3C-silicon carbide, point defect Mg(Si), 3C polytype, charge +1, spin 3/2, about Td symmetry, nucleus: Si with 4 C at 1.86 to 1.89 Å, 1.86 Å from the atom with the most spin, mean of 12 alike
functional: HSE06
remark: the isotropic part lacks core polarization
isotropic hyperfine constant a(²⁹Si): 8.59 MHz
²⁹Si dipolar hyperfine coupling T (A∥ = a_iso + 2T): -0.40 MHz